Compound & Symmetry & Method & Result \\
\hline
trigonal Mn₃La₂SrO₉ & P-3c1 & r2SCAN+U & mean Bader basin volume (Sr) 15.3 Å³; mean Bader basin volume (La) 17.3 Å³; mean Bader basin volume (Mn) 7.0 Å³; mean Bader basin volume (O) 11.6 Å³ \\
orthorhombic Cu₄Ni₂Sr₃P₆ & Immm & r²SCAN & nearest neighbours (Ni–P) 2.29 Å; nearest neighbours (P–P) 2.29 Å; nearest neighbours (Cu–P) 2.31 Å; nearest neighbours (Sr–P) 3.16 Å \\
orthorhombic HfKON & Pca2₁ & r²SCAN & calculated least direct gap 3.56 eV; calculated band gap with spin-orbit coupling 3.56 eV \\
cubic Cr₄Mn₃AcO₁₂ & Im-3 & r2SCAN+U & electrons per atom (filled shells, Ac 5f) 0.5; band centre from the valence band top (filled shells, Ac 5f) -3.54 eV; electrons per atom (filled shells, O 2p) 5.0; band centre from the valence band top (filled shells, O 2p) -3.49 eV \\
orthorhombic GaPd₁₄Rh & Amm2 & r²SCAN & plasma frequency 3.87 eV; rms Fermi velocity 2.69 ×10⁵ m/s; resistivity times mean free path 11.0 ×10⁻¹⁶ Ω m²; lowest plasma frequency 2.93 eV; highest plasma frequency 4.30 eV; resistivity times mean free path along best axis 9.02 ×10⁻¹⁶ Ω m² \\
Ti2Pt3Zn2 & R-3m & r²SCAN & states at the Fermi level 0.49 per eV per atom \\
tetragonal Al₈Cu₄Er & I4/mmm & r²SCAN & interband ε2 (3 eV) 22; interband ε2 (5 eV) 6.4 \\
hexagonal Cs₂TeF₆ & P6₃mc & r2SCAN shifted to the HSE06 gap & refractive index at long wavelengths 1.56; electronic permittivity 2.44; refractive index at 589 nm 1.58; birefringence at long wavelengths 0.054; birefringence at 589 nm 0.059; Abbe number 45 \\
AgGa8Al2 & P4/mmm & r²SCAN & elastic constant (C11) 85.6 GPa; elastic constant (C12) 55.1 GPa; elastic constant (C13) 58.7 GPa; elastic constant (C33) 72.9 GPa; elastic constant (C44) -0.2 GPa; elastic constant (C66) 16.9 GPa \\
rhombohedral Mo₂BaK₂O₈ & R-3m & r²SCAN & electron effective mass 4.00 electron masses \\
orthorhombic FeBaKO₃ & Cmce & r2SCAN+U shifted to the HSE06 gap & onset of direct absorption at 1 per μm 4.47 eV; calculated onset above band gap 0.02 eV; onset of direct absorption at 10 per μm 4.87 eV; direct absorption at 589 nm 0.00 per μm; efficiency of an ideal solar cell 0.5 μm thick by direct absorption 0.0 % \\
orthorhombic Rh₃ZrSc₂Si₃ & Amm2 & r²SCAN & quadrupole coupling size (Zr) 4.03 MHz; highest NQR line (Zr) 1.19 MHz \\